{"compound": "near-interfacial nitrogen vacancy in the Si3N4/Si(001) system", "system": "in the amorphous Si3N4, 2.1 Å away from interface 1", "method": "HSE06 hybrid DFT", "remark": "one site in one model; a lower state of another sort isn't counted; this method missed its lab check", "defect level (+1/0) above E_V of silicon [eV]": 0.59}